Calculated properties

r2SCAN+rVV10 run on single Li atom on suspended pristine single-layer 1H-WSe2, 4% biaxial tension applied (remark: not checked against measurements) finished: E_b for penetration through the sheet, from the landing site = 2.45 eV
RPBE run on gallium monoarsenide [#216], under equibiaxial tensile strain in the (111) plane, relaxed along the normal finished: true stress averaged over the two in-plane directions at ε_biax = 0.8% = 1.03 GPa, true stress averaged over the two in-plane directions at ε_biax = 2% = 2.43 GPa, true stress averaged over the two in-plane directions at ε_biax = 4% = 4.43 GPa, true stress averaged over the two in-plane directions at ε_biax = 6% = 6.03 GPa, true stress averaged over the two in-plane directions at ε_biax = 8% = 7.25 GPa, true stress averaged over the two in-plane directions at ε_biax = 10% = 8.16 GPa
optB88-vdW//rev-vdW-DF2 run on surface reaction CH3OH_ads → CH3O_ads + H_ads on Rh(111) with 3.0 × 10¹⁴ cm⁻² of preadsorbed CH2CHCH2, slab cell with a surface area of 1.01 nm² (remark: the same calculation in rev-vdW-DF2 missed its lab check on clean surfaces' barriers; it binds differently on the clean surface) finished: transition-state destabilization relative to the clean surface, both energies referenced to the gas (positive = less stable) = -0.01 eV
ωB97M-V/SMD//B3LYP-D4 with no outer waters run on aqueous-phase [Mn(HPO4)(H2O)5], octahedral, sextet, ligand bound by 1 phosphoryl O, protonated at phosphoryl O; ligand, in any protonation state: phosphate finished: E_HOMO = -8.957 eV, lowest unoccupied MO energy (orbital may be spatially diffuse) = 0.503 eV, continuum solvation energy = -342.2 kJ mol⁻¹, molecular dipole moment = 25.02 D
PBEsol ΔSCF on HSE06 geometries run on SiO2 on Si0.75Ge0.25(001) strained to Si, Si atom (bonded to 1 H at 1.55 Å, 1 O at 1.68 Å and 3 Si at 2.36 to 2.58 Å; bonded to the added H; 0.6 Å into the Si0.75Ge0.25 from the interface) at interstitial H (charge -1; 0.2 Å into the amorphous SiO2 from the interface) in a stack (remark: atoms' shifts narrowly missed their lab check; one small model of the interface; the alloy is an ordered stand-in; the frozen core made Si's shifts 12% too large in test molecules) finished: ΔE_B(Si 2p) relative to the same atom in the defect-free system = -0.67 eV, initial-state term of ΔE_B(Si 2p) relative to the same atom in the defect-free model = -0.72 eV, final-state (screening) contribution to the Si 2p binding energy shift relative to the same atom in the defect-free structure = 0.05 eV
r2SCAN with half a core hole run on amorphous oxide with a metal composition of In:Ga:Zn = 1:3:6, O atom (neighbours Ga at 1.92 Å (which has 4 O), Zn at 1.99 Å (4 O), Zn at 2.01 Å (4 O), Zn at 2.07 Å (4 O); 2.55 Å from the defect) at an O vacancy (charge +2; the missing O was bonded to 4 Zn; nearest metals Zn at 2.2 Å, Zn at 2.3 Å, Zn at 2.5 Å, Zn at 2.6 Å and Zn at 2.7 Å), broadening width 1 eV, energies corrected to reproduce the experimental peak in ZnO (remark: not checked against measurements; a learned potential made the glass) finished: O K-edge absorption intensity at the top of peak 1 of 3 (as a cross section) = 1.30 Mb, oxygen K-edge photoabsorption cross section at peak 2 of 3 = 1.02 Mb, σ_abs at the 3rd of 3 O K-edge peaks = 0.59 Mb
HSE06 ΔSCF on r2SCAN+rVV10 geometries run on unpassivated silicon (100) in the p(2×2) tilted-dimer structure, I atom (bonded to Si of the surface) of reacted SiH2I2 (split into H2ISi (on Si) and I (on Si)), adsorption density 0.85 nm⁻² (remark: not checked against measurements; other products may be lower) finished: I 3d5/2 binding energy minus that of I bonded to Si in gaseous SiH2I2 = -1.98 eV
rev-vdW-DF2//r2SCAN+rVV10 run on amorphous SiO2 with 4.1 OH per nm², reaction Ru(C6H6)(chd) → Ru(C6H6)* + chd (Ru(C6H6)(chd) = (benzene)(1,3-cyclohexadiene)ruthenium) at a full inhibitor layer of (dimethylamino)trimethylsilane (bound by SiMe3(NMe2) + H* → SiC3H9* + C2H7N; 2.8 per nm²), 1.45 nm² cell (remark: not checked against measurements; a higher saddle may lie on the way; from a constrained structure, not a true saddle; one patch of a glass that a learned potential made; the constraint may raise the top; the slab has a lower form; the true top may be higher) finished: E_TS relative to the separated reactants = 4.22 eV, energy barrier with respect to the adsorbed state = 4.77 eV, ΔE_TS = E_TS(with inhibitor) − E_TS(without inhibitor), best site on each surface = 3.50 eV
RPBE on rescaled rev-vdW-DF2 geometries run on Al-terminated Al3Ta(110) slab with one Ti atom substituted for Al in its uppermost atomic plane (remark: the same calculation in rev-vdW-DF2 missed its lab check on pure metals) finished: substitutional energy of Ti at the Al site (μ_Ti and μ_Al from the pure solids) = 1.03 eV, solute segregation energy (zero at the corresponding site 5.3 Å deep, negative where this site is more stable) = 0.46 eV
r2SCAN+rVV10 run on clean GaN(11-20), reaction InCH3(g) → InCH3* (adsorption of a growth species), 1.14 nm² cell (remark: not checked against measurements; includes a rearrangement of the surface) finished: adsorption energy E_ads (negative if bound) = -2.48 eV
r2SCAN+rVV10 run on Bi_4 cluster on Ru(0001) with a 1/4 ML (2×2) O overlayer in hcp hollow sites, non-reacted adsorption configuration (remark: this method missed its lab check; a larger cell may hold a lower, longer shape; the slab's magnetism may be an artefact) finished: energy of the heaped or upright form less the flat-lying form = 2.00 eV
r2SCAN-D4//ωB97X-D3(BJ) run on dissociative electron attachment to gas-phase TaClBr4 yielding Cl⁻ and TaBr4 (remark: not checked against measurements) finished: E_th (thermochemical, 0 K) = 0.10 eV
ωB97M-V//ωB97X-D3(BJ) run on gas-phase fragmentation of the SeH(SiH3)⁻ anion to SeH⁻ and neutral SiH3 (remark: not checked against measurements; the ion is at best metastable) finished: 0 K dissociation energy = 0.84 eV
r2SCAN+rVV10 run on a single Ru adatom on Cu(111) with a quarter monolayer of I (remark: the adatom is metastable, as it's lower once it enters or rearranges the surface; functionals disagree on its spin; the added element's arrangement is assumed) finished: closest Cu separation at the energetically most favourable adsorption site = 2.40 Å, adsorption height at the most stable site, measured from the clean surface's topmost atom = -0.28 Å, Bader charge at the preferred adsorption site = 0.22 e, absolute value of the Hirshfeld-projected spin moment on the adatom, most stable site = 1.85 μB
HSE06 on r2SCAN geometries run on amorphous In-Ga-Zn oxide (In:Ga:Zn = 10:1:1), In atom (bonded to 6 O; 3.52 Å from the defect) at an O vacancy (charge 0; the missing O was bonded to 3 In; nearest metals In at 1.9 Å, In at 2.0 Å, In at 2.3 Å, In at 3.5 Å and In at 3.8 Å) (remark: such values missed their lab check, which had only other elements; a learned potential made the glass; it may ionize in a larger cell) finished: ¹¹⁵In NQCC (C_Q) = -68 MHz
scalar-relativistic LDA run on pair of neutral N and Ga atoms in vacuum, lowest potential curve found, separated-atom asymptote set to zero (remark: not checked against measurements) finished: energy relative to the separated atoms at R = 0.9 Å = 46.83 eV, energy relative to the separated atoms at R = 1 Å = 27.02 eV, energy relative to the separated atoms at R = 1.1 Å = 14.53 eV, energy relative to the separated atoms at R = 1.2 Å = 6.795 eV, energy relative to the separated atoms at R = 1.3 Å = 2.163 eV, energy relative to the separated atoms at R = 1.4 Å = -0.459 eV
rev-vdW-DF2 run on SiH3 on Si-terminated t-WSi2(112), slab cell with a surface area of 1.24 nm² (remark: at best metastable in rev-vdW-DF2) finished: surface work function at 0.8 adsorbates/nm² = 4.64 eV, adsorbate Bader charge, averaged over the adlayer, at 0.8 adsorbates/nm² = 0.06 e
PBEsol + defect scattering theory run on niobium disilicide [#180], carbon replacing silicon (remark: not checked against measurements) finished: Δρ_0,avg/c in the dilute limit = 14.5 μΩ cm per at.%
ωB97X-D3(BJ) run on gaseous MoO(acac)2⁻, quartet, anion of: bis(acetylacetonato)oxomolybdenum (remark: a ground state's spin is unsure) finished: zero-point energy = 6.147 eV
r2SCAN+rVV10 run on polar orthorhombic (Pca21) HfO2, (101) layer biaxially strained by +3% finished: mass per unit volume = 10.195 g/cc, effective polar phonon wavenumber = 272 1/cm
vdW-DF2 run on HI on an otherwise clean Ir(111) surface, non-dissociative adsorption, θ = 0.98 nm⁻² (remark: at best metastable, as a reacted form is lower in r2SCAN+rVV10) finished: min. d(I–Ir), adsorbate I to surface Ir = 2.92 Å
r2SCAN + Boltzmann transport with a constant relaxation time run on Nb1 Rh1 [#10], r²SCAN geometry, b < a < c setting (remark: this method missed its lab check on Hall coefficients for a constant mean free path; the lattice has imaginary phonons at 295 K in one or more functionals) finished: directional mean of the ordinary Hall coefficient for ω_cτ ≪ 1 at 295 K (R_H < 0 for electrons) = 1.25 ×10⁻¹⁰ m³/C
r2SCAN+rVV10 run on EtSH adsorbed on Co(0001), with a full layer of H in fcc hollows, coverage 1.19 per nm², intact finished: net atoms-in-molecules (Bader) charge on the adsorbate = 0.01 e, work function change upon adsorption = -0.02 eV, absolute value of the Hirshfeld magnetic moment on the adsorbate = 0.01 μB
GGA-PBEsol run on t-phase ZrO2 (P42/nmc) with 6.25% Y (cation-site basis) and 1.56% compensating O vacancies (O-site basis), +2% biaxial strain relative to the polar phase's (111) plane, lowest-energy orientation for this phase, one Zr30Y2O63 SQS cell (remark: the same calculation in r2SCAN+rVV10 missed its lab check; the tetragonal cell is distorted, and is tetragonal only on average) finished: relative energy with respect to the ferroelectric Pca2_1 film = -10.2 meV per formula unit
r2SCAN+rVV10 run on polar orthorhombic (Pca21) ZrO2, (011) film, +3% biaxial strain, single domain, axis 1 = long axis, axis 3 ∥ P (fluorite reference) (remark: not checked against measurements) finished: piezoelectric stress constant e33 = -2.14 C m⁻², piezoelectric stress constant e31 = -3.93 C m⁻², piezoelectric stress constant e32 = -2.66 C m⁻², piezoelectric stress constant e15 = -0.68 C m⁻², piezoelectric stress constant e24 = 0.64 C m⁻²
r2SCAN+rVV10 run on a-SiOCN containing 11 at.% H (Si40O40N18C10H14 cell), reaction Si-N + HF → Si-F + H-N of one molecule with one Si-N bond, for one typical Si–N bond of length 1.72 Å, Si bound to 2 O and 2 N, departing N bound to 3 Si, Si–N–Si angles of 118° and 118° to this bond (remark: the glass is a bond-switching model; other bonds change too; the highest of 2 saddles; rough, as the saddle's unstable mode wasn't resolved; the attacked bond doesn't fully break) finished: zero-point energy correction to the transition-state energy relative to the free gas and the empty glass = 0.12 eV
ωB97X-D3(BJ) run on gaseous AlMeBr, name: bromo(methyl)aluminium finished: Hirshfeld charge q(Al) = 0.37 e, methyl ligand Hirshfeld charge q(Me) = -0.15 e, Hirshfeld charge q(Br) = -0.22 e, Hirshfeld spin population ρ_spin(Al) = 0.76, CH3 spin population (Hirshfeld) = 0.15, Hirshfeld spin population ρ_spin(Br) = 0.10
HSE06 on r2SCAN geometries run on amorphous oxide with a metal composition of In:Ga:Zn = 5:1:3, In atom (bonded to 5 O; 2.56 Å from the defect) at interstitial H (charge +1; as a hydroxyl; nearest metals In at 2.5 Å, In at 2.6 Å, In at 2.7 Å, In at 2.7 Å and In at 3.0 Å) (remark: such values missed their lab check, which had only other elements; a learned potential made the glass) finished: ¹¹⁵In NQCC (C_Q) = -383 MHz
r²SCAN run on vacant O site with NH introduced, near the interface of amorphous HfO2 on amorphous In2O3, at a depth of 0.0 Å in amorphous HfO2 from interface 1 (remark: one site in one model; a metastable level in HSE06; the glass itself may hold the carrier; the same calculation in HSE06 missed its lab check) finished: thermodynamic transition level ε(+1/0) relative to the valence band maximum of amorphous In2O3 = 0.25 eV
optB86b-vdW run on 3-layer stack of α-In2Se3 (fourfold side down) in AbBcA BcCaB CaAbC stacking, stacking written from the bottom layer up, anion sites capitalized (remark: not checked against measurements; rough, as the gap is nearly or fully closed) finished: separation of the closest atomic planes of layers 1 and 2 (numbered bottom to top) = 2.907 Å, separation of the closest atomic planes of layers 2 and 3 (numbered bottom to top) = 2.904 Å
a collision-limit estimate on PBE0-D3(BJ) run on gas-phase reaction Sb(OH) → Sb + OH (remark: not checked against measurements) finished: log10 of the upper limit to the high-pressure-limit rate constant (s⁻¹) at 200 °C = -17.3, log10 of the upper limit to the high-pressure-limit rate constant (s⁻¹) at 300 °C = -11.6, log10 of the upper limit to the high-pressure-limit rate constant (s⁻¹) at 400 °C = -7.6
a collision-limit estimate on ωB97M(2)//PBE0-D3(BJ) run on gas-phase reaction AgH → Ag + H (remark: not checked against measurements) finished: log10 of the upper limit to the high-pressure-limit rate constant (s⁻¹) at 200 °C = -9.8, log10 of the upper limit to the high-pressure-limit rate constant (s⁻¹) at 300 °C = -5.4, log10 of the upper limit to the high-pressure-limit rate constant (s⁻¹) at 400 °C = -2.4